{"compound": "Al", "space_group": "Fm-3m", "system": "Mo-H pair (Mo on Al's site and interstitial H), 108-site supercell, 1.75 Å apart, sharing 4 host neighbours, H beside 5 Al", "method": "r2SCAN meta-GGA", "remark": "not checked against measurements", "binding energy (positive if they attract) [eV]": 0.218}
{"compound": "free-standing defect-free graphene with one Co adatom, at 6% biaxial tensile strain", "method": "RPBE on r2SCAN+rVV10 geometries", "remark": "the same calculation in r2SCAN+rVV10 missed its lab check", "binding energy (at its deepest site, against the free atom, positive if bound) [eV]": 1.05, "energy relative to the free atom (at the transition state for passing through) [eV]": 1.95}
{"compound": "one Mo atom on free-standing pristine graphene, at 4% biaxial tension", "method": "rev-vdW-DF2 on r2SCAN+rVV10 geometries", "remark": "the same calculation in r2SCAN+rVV10 missed its lab check", "binding energy (at its deepest site, against the free atom, positive if bound) [eV]": 0.55, "energy relative to the free atom (at the transition state for passing through) [eV]": 3.70}
{"compound": "individual Ir atom on a free-standing 1H-MoSe2 membrane with a single-atom Mo vacancy", "method": "HSE06+rVV10 on r2SCAN+rVV10 geometries", "remark": "the same calculation in r2SCAN+rVV10 missed its lab check", "binding energy (at its deepest site, against the free atom, positive if bound) [eV]": 10.73, "energy relative to the free atom (at the transition state for passing through) [eV]": -5.57, "energy relative to an adatom on the pristine sheet (at its deepest site) [eV]": -7.92, "energy relative to an adatom on the pristine sheet (at the transition state for passing through) [eV]": -2.77}
{"compound": "Y single atom on pristine InSe monolayer, free-standing", "method": "r2SCAN+rVV10", "remark": "this method missed its lab check; may not be converged; a lower state that displaces an atom of the sheet isn't counted", "binding energy (at its deepest site, against the free atom, positive if bound) [eV]": 4.00, "energy relative to bulk Y (at its deepest site) [eV]": 0.34}
{"compound": "one Zr atom on a free-standing octahedral (1T) SnS2 monolayer missing one S atom from its upper face", "method": "HSE06+rVV10 on r2SCAN+rVV10 geometries", "remark": "the same calculation in r2SCAN+rVV10 missed its lab check; a lower state that displaces an atom of the sheet isn't counted", "binding energy (at its deepest site, against the free atom, positive if bound) [eV]": 9.16, "energy relative to an adatom on the pristine sheet (at its deepest site) [eV]": -3.00}
{"compound": "Ag adatom on free-standing graphene with a F-passivated six-atom pore (one ring missing), one F on each of the 6 rim atoms", "method": "r2SCAN+rVV10", "remark": "this method missed its lab check", "binding energy (at its deepest site, against the free atom, positive if bound) [eV]": 0.27, "energy relative to the free atom (at the transition state for passing through) [eV]": 1.61, "energy relative to bulk Ag (at its deepest site) [eV]": 2.89, "energy relative to bulk Ag (at the transition state for passing through) [eV]": 4.77, "energy relative to an adatom on the pristine sheet (at its deepest site) [eV]": 0.01, "energy relative to an adatom on the pristine sheet (at the transition state for passing through) [eV]": 1.88}
{"compound": "isolated Ir atom on a suspended pristine 1H-MoS2 monolayer", "method": "rev-vdW-DF2 on r2SCAN+rVV10 geometries", "remark": "the same calculation in r2SCAN+rVV10 missed its lab check", "binding energy (at its deepest site, against the free atom, positive if bound) [eV]": 3.45, "energy relative to the free atom (at the transition state for passing through) [eV]": -0.26}